## Y2Sc2AlInP6 in P2/m
r²SCAN results
formation enthalpy: -1.14 eV atom⁻¹

## ThZn2 in P6/mmm, +1.2% shear strain between [1-100] and [11-20]
GGA-PBEsol results
computed band gap E_g: 0.00 eV

## ordered InAl0.5Ga0.5MgO4 in Pm
HSE06@PBE results
computed band gap E_g: 3.68 eV

## NiCo3Fe2 in Cm
GGA-PBE results
formation enthalpy: 0.02 eV atom⁻¹

## Ge5C3 in P3m1, at 4 GPa
r²SCAN results
lattice parameter a: 3.463 Å
c-axis length: 11.57 Å
ρ_calc: 5.514 g/cm³
average distance from each atom to its closest neighbor: 1.985 Å
shortest bond length from Ge to its first coordination sphere: 1.914 Å
distance from Ge to its farthest first-shell neighbor: 2.446 Å

## boron nitride (BN) in P-6m2
GFN1-xTB (tight binding) results
single-crystal elastic constant C44: 0.39 GPa
Hill-averaged Poisson ratio: 0.241
expt.: BN (cubic, F-43m): Poisson's ratio = 0.121 (298 K, isotropic aggregate average from single-crystal elastic constants)

## CoAuSn8 in C222
GGA-PBEsol results
average volume per atom: 23.1 Å³/atom

## ZrSiC2 in P3m1
GGA-PBE results
formation enthalpy: -0.09 eV atom⁻¹

## MoReSe4 in P-6m2, at 1.5 GPa
PBE+D3(BJ) results
N(E) within ~0.2 eV of E_F: 0.521 states/eV per atom

## PtCrK4F12 in R-3m, +1.5% biaxial strain in the (0001) plane
GGA-PBE results
largest local spin magnetic moment μ_spin: 1.605 μB
strain energy: 0.608 meV atom⁻¹
avg. in-plane stress (+ = tension): 0.374 GPa

## AgCrSeTe in R3m, +3% biaxial strain in the (0001) plane
GGA-PBE results
remark: doubtful: it includes the strain energy of another functional's geometry
strain energy: -4.299 meV atom⁻¹

## HfPtS4 in P2/m
DFT-LDA results
remark: doubtful: it includes the strain energy of another functional's geometry
formation enthalpy: -1.08 eV atom⁻¹

## ZrSiO4 in P-6m2
r²SCAN results
remark: doubtful
directionally averaged hole effective mass (harmonic mean): 2.329 m_0

## CaY6Ag in P-6m2
PBE+SOC results
N(E) within ~0.2 eV of E_F: 1.937 states/eV per atom

## hafnium(IV) sulfide (HfS2) in Pa-3
GGA-PBE results
computed minimum vertical band gap: 0.733 eV

## HgK2As in P6_3/mmc, +1% biaxial strain in the (10-10) plane
GGA-PBE results
N(E) within ~0.2 eV of E_F: 0.483 states/eV per atom

## NbBiLi2O6 in P4/m, at 4 GPa
SevenNet-0 (machine-learned potential) results
average volume per atom: 12.2 Å³/atom

## BaAl4 in I4/mmm
r²SCAN results
average volume per atom: 23.6 Å³/atom

## Cs2V2Sb2O7 in P-3m1
r²SCAN results
net spin moment: 0.00 μB per atom

## Hf5CN4 in R-3m
GGA-PBE results
remark: doubtful: it includes the strain energy of another functional's geometry
formation enthalpy: -1.74 eV atom⁻¹

## wurtzite cadmium(II) selenide
BLYP results
modulus of rigidity (Hill average): 14.49 GPa
VRH Young's modulus: 38.73 GPa
single-crystal elastic constant C11: 60.27 GPa
single-crystal elastic constant C12: 31.92 GPa
single-crystal elastic constant C13: 25.25 GPa
expt.: shear modulus = 15 GPa (polycrystal, 298 K), Young's modulus = 42 GPa, C11 = 70.46 GPa (hexagonal, single crystal, 298 K), C12 = 45.16 GPa (hexagonal, single crystal, 298 K), C13 = 39.3 GPa (single crystal, 298 K)

## ordered W0.25Mo0.75Se2 in Imm2
GGA-PBEsol results
remark: doubtful: it includes the strain energy of another functional's geometry
formation enthalpy: -0.68 eV atom⁻¹

## ZrW3S4Se4 in P-6m2, +2.4% biaxial strain in the (0001) plane
PBE+D3(BJ) results
N(E) within ~0.4 eV of E_F: 0.182 states/eV per atom
strain energy: 12.88 meV atom⁻¹
avg. in-plane stress (+ = tension): 4.423 GPa

## Pt4Tl2Bi3I3, sheet
HSE06@PBE results
computed minimum vertical band gap: 1.786 eV